First-principles data

Q: What does DFT-r2SCAN give for rhombohedral MgHg6Se5Te2 (R3m, rhombohedral) (under biaxial strain of -0.8% in the (0001) plane)?
A: The average volume per atom is 30.6 Å³/atom.

Task: estimate the MS-B86bl result for orthorhombic W2PtNi (Pmm2, orthorhombic).
Answer: average volume per atom 14.1 Å³/atom

Task: estimate the MACE-MPA-0 (machine-learned potential) result for Z-phase TaCrN (under biaxial strain of +1.5% in the (001) plane).
Answer: average volume per atom 11.3 Å³/atom

Q: What does PET-OMat-S (machine-learned potential) give for Ti2GaP (Cmcm)?
A: The average volume per atom is 16.1 Å³/atom.

Task: estimate the PET-OMat-S (machine-learned potential) result for C4VMo7 (P3m1).
Answer: average volume per atom 12.4 Å³/atom

Q: What does SevenNet-l3i5 (machine-learned potential) give for rhombohedral K2RbBiF6 (R3, rhombohedral)?
A: The average volume per atom is 21.9 Å³/atom.

Q: What does DFT-PBEsol give for MgZn3Se2STe (Cm)?
A: The average volume per atom is 23.8 Å³/atom.

Q: What does DFT-PBEsol give for TaCu3 (P-6m2)?
A: The average volume per atom is 13.3 Å³/atom.